Simulation summary

When MoCu<sub>2</sub>O<sub>3</sub> (space group P2<sub>1</sub>/m, monoclinic) is calculated with r²SCAN, the volume is 12.8 Å³ per atom.
We ran r²SCAN on SnZnCuCrVMg (space group P4/mmm, tetragonal) and found that its volume is 16.0 Å³ per atom.
When AgAuIn2Te4 (space group P-42m) is calculated with r²SCAN, the volume is 34.7 Å³ per atom.
We ran r2SCAN+U on CoAuO3 (space group P-1) (no spin) and found that its volume is 11.3 Å³ per atom.